First-principles data

O3-type NaCrS₂ in R3̄m, No. 166, P_S defect, dopant: P, 25%
functional: r²SCAN
remark: doubtful: the moment doesn't fit the electron count, so bands are partly filled on this k-mesh
net magnetic moment of the simulation cell (spin only): 5.437 μB
maximum spin magnetic moment on a single atom: 3.046 μB

Ta₂PdS₆, 2D sheet
functional: PBEsol
a-axis lattice constant: 3.233 angstrom
unit-cell edge length b: 18.02 angstrom
vertical distance between the top and bottom atoms: 3.654 angstrom

half-Heusler TiPtGe, Pt_Ti[0] defect, 24-atom supercell, elemental reference states
functional: r²SCAN
remark: doubtful: it includes the strain energy of another functional's geometry
E_form: 4.23 eV

trigonal Ga₅AlSb₆ in P3m1, No. 156
functional: r²SCAN
a-axis lattice constant: 4.342 angstrom
c: 21.27 angstrom

Co2ZrSi2 in I4/mmm, (100) surface, 3.7 Å film
functional: vdW-DF2
remark: doubtful: it includes the strain energy of another functional's geometry
surface energy γ: 1.99 J/m^2

YAlO3 in R-3c
functional: r²SCAN
calculated band gap: 5.66 eV

trigonal Sn₂CSi in P3m1, No. 156, N_C defect, dopant: N, 25%
functional: PBE
density of states within about 0.4 eV of the Fermi energy: 0.242 states/eV per atom

Mo3ReS8 in Pmm2, neutral Mo vacancy (site 2 of 3), 24-atom cell
functional: PBE+D3(BJ)
average outward relaxation of the first-neighbor shell around the defect: -0.077 angstrom
largest displacement of a host atom: 0.123 angstrom

NbMo3N4 in P-6m2
functional: PBEsol
a-axis lattice constant: 2.857 angstrom
c: 11.34 angstrom

HfZrN2 in Pmmn
functional: PET-OMat-S (machine-learned potential)
heat of formation: -1.77 eV per atom

orthorhombic TiW₇(010) surface in Cmmm, No. 65, slab thickness = 11.2 Å
functional: PBEsol
surface energy γ: 3.40 J/m^2

monoclinic Mg₂GeSiN₄ in P2₁, No. 4, C_N defect (site 4 of 4), 1 in every 16 substituted
functional: PBEsol
net magnetic moment of the simulation cell (spin only): 0.999 μB
maximum spin magnetic moment on a single atom: 0.342 μB